DFT results

Task: estimate the ωB97M-V//ωB97X-D3(BJ) result for the gas-phase dissociation YCp2(SiH3)⁺ (rearranged) → YCp2⁺ + SiH3 (remark: not checked against measurements).
Answer: ΔE_diss(0 K) 0.58 eV

Task: estimate the r²SCAN+rVV10 result for the reaction C2H5* + H* → C2H6(g) (recombinative desorption) at two neighbouring top atoms (In-C2H5 and In-H) on (0001) surface of InN, hydrogen-terminated away from the reaction site (H on three top atoms in four, 1.30 nm² cell).
Answer: zero-point correction to the activation barrier -0.07 eV

Q: What does DD-PBE0 on HSE06 geometries give for Bi incorporated on the Al sublattice in alpha-Al2O3 (charge +1, spin 1/2, about C3 symmetry, nucleus: O with 3 Al at 1.84 to 1.98 Å and 1 Bi at 2.08 Å, 2.08 Å from the atom with the most spin, mean of 3 alike) (remark: the sign means little, as η is near 1)?
A: The ¹⁷O quadrupolar coupling constant CQ is 2.76 MHz.

Q: What does ωB97M-V/SMD//B3LYP-D4 give for the second intermediate in the aqueous cleavage of the Mo-N bond of MoO2(OH)-NHMoO2OH (a cluster model of the oxidised surface of a nitride of Mo) by H3PO4 (3 further explicit waters, etchant at 1 mol/L, a path on which the metal first binds the new group; at this point: with the bond whole and a new group other than water on the metal)?
A: The Mo-N Wiberg bond order (bond to the leaving group) is 0.42, the net atomic charge of the molybdenum centre from intrinsic atomic orbitals is 1.87 e and the leaving-nitrogen IAO charge is -0.94 e.

Q: What does r²SCAN+rVV10 give for the reaction Mn* + Cl* + CH3SH(g) → Mn(SCH3)* + HCl(g) at a top Mn atom (originally bonded to 5 Cl) on MnCl₂(10-14) (1.58 nm² cell) (remark: not checked against measurements)?
A: The energy of reaction for ligand uptake is 0.36 eV.

Q: What does r²SCAN-D4//ωB97X-D3(BJ) give for the homogeneous gas-phase protolytic reaction between Nb(CH₃)₃Cl₂ and N₂H₄ producing Nb(NH₂NH)(CH₃)₃Cl and HCl (remark: the same calculation in ωB97M-V missed its lab check on transition metals' reaction enthalpies)?
A: The H(products) − H(reactants) at 298 K is 10.0 kJ/mol.

Task: estimate the rev-vdW-DF2 result for MoO(acac)* → MoO* + acac* on Mo(321) (acac: acetylacetonate) (remark: this method missed its lab check).
Answer: forward activation barrier from the adsorbed reactant 0.67 eV

Task: estimate the LAK on r²SCAN geometries result for MgZnO₂:Ce (space group Pmc2₁) with Ce substituting 6.25% of Mg, [Ce_Mg] = 1.3×10²¹ cm⁻³ (ordered alloy, periodic array of neutral dopants, at the undoped r2SCAN lattice, no spin-orbit coupling) (remark: the same calculation in HSE06 missed its lab check).
Answer: calculated bandgap shift upon doping, measured between the host-like band edges 0.044 eV

Task: estimate the r²SCAN on r²SCAN+rVV10 geometries result for a free-standing (001) film of 6 cation layers cut from α-PbO2-type (Pbcn) GeO2 (indexed on a 4.3 × 5.3 × 4.8 Å cell, 2×1 cell, with 2 HF taken up on each face per 46 Å² cell) (remark: not checked against measurements).
Answer: surface energy σ (mean of both faces, relative to the crystal and free HF at 0 K) 0.29 J/m^2, energy relative to bulk rutile (P42/mnm) and isolated HF at 0 K 179.2 meV per cation, energy of the parent bulk crystal relative to bulk rutile (P42/mnm) 108.8 meV per cation and integral adsorption energy per HF, starting from the uncovered film (negative for exothermic uptake) -1.612 eV

Task: estimate the rev-vdW-DF2 result for BOC(CF₃)(CHC(CF₃)(O)) adsorbed on the Rh(100) surface (remark: this method missed its lab check).
Answer: ΔEf (references: BH₃(g), H₂O(g), CH₄(g), HF(g), H₂(g)) 5.41 eV

Task: estimate the DD-RSH-CAM result for Au_Al in Ga₇AlAs₈ (F-43m) (an ordered alloy) (remark: this charge state isn't settled).
Answer: nearest-neighbour Au–As distance, charge state +1 2.47 Å, off-center displacement of Au (charge state +1) 0.05 Å, nearest-neighbour Au–As distance, charge state 0 2.48 Å, off-center displacement of Au (charge state 0) 0.06 Å, nearest-neighbour Au–As distance, charge state -1 2.49 Å and off-center displacement of Au (charge state -1) 0.05 Å

Q: What does RPBE give for a single Hf adatom on Fe(100)?
A: The d(ad–Fe), shortest, most stable site is 2.53 Å, the vertical adatom height in the most favourable adsorption site, referenced to the clean surface's outermost atom is 1.53 Å, the Bader charge at the lowest-energy site is 0.67 e and the adatom spin moment magnitude (Hirshfeld) at the preferred adsorption site is 0.95 μ_B.

Task: estimate the PBEsol on r²SCAN geometries result for Ta-site P in amorphous TaC (mean over sites) (remark: not checked against measurements; a learned potential made the glass; some hops don't start from their lowest state; sites were chosen for an easy hop of the host's atom).
Answer: hopping barrier to a neighbouring vacant Ta site 0.59 eV

Q: What does HSE06+D3(BJ) give for an O vacancy near the interface of amorphous Al2O3 on monolayer WSe2 (5.5 Å into the amorphous Al2O3 from interface 2, at a site bonded to 3 Al) (remark: one site in one model; includes a wider rearrangement of the stack; an unsure charge correction; a lower structure may be missing; this method missed its lab check)?
A: The (+2/0) charge transition level above the VBM of monolayer WSe₂ is 1.43 eV, the depth of the (+2/0) trap level below the conduction band edge of monolayer WSe₂ is 0.32 eV, the Et − Ev (+2/0), a-Al₂O₃ is 3.74 eV and the trap depth below the conduction band of amorphous Al₂O₃, +2/0 transition is 1.70 eV.

Task: estimate the ωB97M-V//ωB97X-D3(BJ) (ωB97X-V for some structures) result for the gas-phase oxygen transfer Ru(cymene) + N2O → RuO(cymene) + N2 (cymene: p-cymene) (remark: this method missed its lab check on transition metals' reaction enthalpies).
Answer: H(products) − H(reactants) at 298 K -345.2 kJ/mol, Gibbs free energy of the products relative to the reactants at 100 °C and 1 bar -338.5 kJ/mol, Gibbs free energy of the products relative to the reactants at 200 °C and 1 bar -336.3 kJ/mol, Gibbs free energy of the products relative to the reactants at 300 °C and 1 bar -334.1 kJ/mol and Gibbs free energy of the products relative to the reactants at 400 °C and 1 bar -331.8 kJ/mol

Q: What does RPBE on r²SCAN geometries give for W-site La in amorphous W₃₆Si₁₄N₅₀ (mean over sites) (remark: not checked against measurements; a learned potential made the glass)?
A: The substitution energy with bulk La and bulk W as reference states is -0.87 eV.

Q: What does r2SCAN meta-GGA give for S impurity at the coincidence interface of (111)-oriented Cu and (110)-oriented Mo (one solute atom per 1.11 nm², matched at 10:8 surface cells, rotated by 5.3°, Mo strained by 0.3% and -1.7%) (remark: not checked against measurements; an idealized interface, with no sites tried inside the Mo; the conductor would break within itself first)?
A: The solute free-surface segregation energy, Cu fracture surface vs bulk Cu substitutional site (negative if favourable) is -2.22 eV.

Task: estimate the rev-vdW-DF2 result for HCO on Ir(211) in the presence of preadsorbed EtCp (1.6 ligands/nm²) (1.82 nm² cell).
Answer: net atoms-in-molecules (AIM) charge of the adsorbate -0.40 e, adsorbate-induced work function change -0.02 eV and largest harmonic frequency of the adsorbed species 2868 1/cm

Task: estimate the HSE06 hybrid DFT result for the (Sn_Hf + Sr_Hf) complex in baddeleyite-type hafnium oxide (charge -1, spin 1/2, about C1 symmetry, nucleus: O with 1 Sn at 1.99 Å, 1 Hf at 2.08 Å, 1 O at 2.12 Å and 1 Sr at 2.44 Å, 2.12 Å from the atom with the most spin) (remark: this charge is never the stable one).
Answer: ¹⁷O HFC principal value Aii (lowest in magnitude) 16.7 MHz, ¹⁷O principal hyperfine coupling constant (middle by magnitude) 17.9 MHz, ¹⁷O principal hyperfine coupling constant (largest in magnitude) -204 MHz and A_iso^core(¹⁷O) 63.7 MHz

Task: estimate the HSE06 hybrid DFT result for Geᵢ in cuprite cuprous oxide (in the lowest form on its migration path) (remark: a rival form or path lies close; not checked against measurements).
Answer: relaxation volume at charge +2, Fermi level at the top of the valence band 19.5 Å³ and defect relaxation volume in charge state +2 at EF = E_CBM 27.1 Å³

Q: What does ωB97M-V with measured sublimation enthalpies and rev-vdW-DF2's formation energy of the solid give for the reaction 5 Ti(CH3CH(CH3)O)4(g) + 3/2 Si3H8(g) → Ti5Si3(s) + 20 CH3C(CH3)O(g) + 13 H2(g) + 3/2 SiH4(g) (remark: this method missed its lab check)?
A: The ΔrH(298 K) is 22.89 eV.

Q: What does PBEsol on r²SCAN+rVV10 geometries give for a shorted capacitor of polar (Pca21) Hf0.5Zr0.5O2 (001) between N-ended TiN(111) electrodes (8 cation planes thick, ordered alloy, rock-salt TiN strained to fit the film, abrupt single-domain model, polarization counted from cubic fluorite, with 1 O removed for each outermost cation at its top interface) (remark: not checked against measurements; an electrode reconstructed; such voltages were far off in lab checks, mostly with the wrong sign)?
A: The built-in potential Vbi (n-type Schottky barrier at the top electrode minus that at the bottom, at D = 0) is -1.20 V.

Task: estimate the r2SCAN meta-GGA result for an In atom (bonded to 6 O; 3.13 Å from the defect) at interstitial H (charge -1; as a hydroxyl; nearest metals Ga at 2.3 Å, In at 2.7 Å, In at 2.8 Å, In at 3.1 Å and Ga at 3.2 Å) in amorphous oxide with a metal composition of In:Ga:Zn = 2:3:1 (remark: such values missed their lab check, which had only other elements; a learned potential made the glass; it may ionize in a larger cell; metals trap two of the electrons, and in HSE06 such forms are almost never as stable as charge +1).
Answer: C_Q (e²qQ/h) of ¹¹⁵In 185 MHz and quadrupolar asymmetry parameter ηQ 0.88

Task: estimate the ωB97M-V//ωB97X-D3(BJ) result for the gas-phase reaction of copper N,N'-dimethylacetamidinate, Cu(Me-amd), with atomic chlorine to form Cu(CH₃NC(CH₂)NCH₃) and HCl (Me-amd: N,N'-dimethylacetamidinate).
Answer: ratio of the Eckart tunneling-corrected to the uncorrected rate constant for the highest TS at 100 °C 1, ratio of the Eckart tunneling-corrected to the uncorrected rate constant for the highest TS at 200 °C 1, ratio of the Eckart tunneling-corrected to the uncorrected rate constant for the highest TS at 300 °C 1 and ratio of the Eckart tunneling-corrected to the uncorrected rate constant for the highest TS at 400 °C 1

Task: estimate the RPBE + defect scattering theory result for Fᵢ in cobalt disilicide (Fm-3m) (having pushed one Co off its site) (remark: not checked against measurements; less reliable, as a host atom has left its site).
Answer: residual resistivity per atomic percent in the dilute limit 28.1 μΩ cm per at.%

Task: estimate the rev-vdW-DF2//r²SCAN+rVV10 result for the etch step (*Ge)2(*GeH)GeF + H2O(g) → (*Ge)2GeF(OH) + *GeH2 (H2O breaking the Ge-Ge dimer bond) on H-terminated Ge(100)-(2×1) (one H per dimer atom) (1.28 nm² cell) (remark: r2SCAN+rVV10 missed its lab check on barriers).
Answer: E(TS) − E(adsorbed reactants) 1.03 eV

Q: What does HSE06 on r²SCAN+rVV10 geometries give for Ce dopant on the Hf site at the 180° (010) domain wall in orthorhombic Pca2_1 Hf₀.₅Zr₀.₅O₂ (with the tetragonal pattern kept and the polar layers in register, cations ordered in planes that alternate along c, charge 0, defect at (0, 0, 0) of the non-polar parent's cell, one defect per 53 Å² of wall, wall moving with oxygen staying in its cation tetrahedron) (remark: not checked against measurements; the wall slides freely from some places)?
A: The largest overall uphill energy for the domain wall to get past the defect, easier of the two directions is 0.366 eV and the largest overall uphill energy for the domain wall to get past the defect, harder of the two directions is 0.375 eV.

Task: estimate the HSE06 on r²SCAN+rVV10 geometries result for the 180-degree domain wall lying in (010) in ferroelectric Pca21 Hf₀.₅Zr₀.₅O₂ (with the tetragonal pattern reversed and the polar layers in register, which is locally Pbca, cations ordered in planes that alternate along b) (remark: not checked against measurements).
Answer: EDW -12.7 mJ/m²

Q: What does r2SCAN meta-GGA give for the (La_Hf + Ta_Hf) complex in HZO (Pc) (an ordered alloy, in its lowest form at each charge) (remark: the supercell may bias an open shell's anisotropy; not checked against measurements)?
A: The strain derivative of the defect formation energy, dE_f/dε, for biaxial tension in the (001) plane, q = -1, EF at the VBM is -217 meV/% and the slope of defect formation energy vs. tensile strain, uniaxial stress along [100], charge -1, Fermi level at the valence band edge is -35 meV/%.

Task: estimate the r²SCAN+rVV10 result for a C atom (in CH3AlCl; bonded to 3 H and Al) of reacted AlMe2Cl (split into CH3AlCl (on O) and C2H6 (with CH3 from the slab, with no bond to the surface)) on α-cristobalite SiO₂(101) surface with 4.9 OCH₃ groups per nm² (coverage 0.61 per nm²) (remark: other products may be lower).
Answer: bond distance R(C–H) 1.09 Å, bond distance R(C–Al) 1.94 Å and height relative to the topmost heavy atom of the surface before adsorption 1.2 Å

Q: What does PBEsol on HSE06 geometries give for C on Si's site next to In on Si's site in diamond cubic Si (Fd-3m) (charge 0, spin 1/2, about Cs symmetry) (remark: the cell is far too small for this state)?
A: The combined contribution of all carbon atoms to the net spin magnetisation is 0.01 electrons, the combined contribution of all indium atoms to the net spin magnetisation is 0.04 electrons and the combined contribution of all silicon atoms to the net spin magnetisation is 0.95 electrons.

Q: What does harmonic transition-state theory on RPBE//rev-vdW-DF2 give for the reaction Mo((CH3)3CN)2* → Mo(CH3C(CH2)(CH3)N)((CH3)3CN)* + H* on Si-terminated Mo5Si3(110)?
A: The decadic logarithm of the forward rate coefficient in s⁻¹ at 200 °C is 0.5, the decadic logarithm of the forward rate coefficient in s⁻¹ at 300 °C is 2.6, the decadic logarithm of the forward rate coefficient in s⁻¹ at 400 °C is 4.2 and the base-10 logarithm of the per-site reverse rate constant in s⁻¹ at 300 °C and unit coverages is -3.1.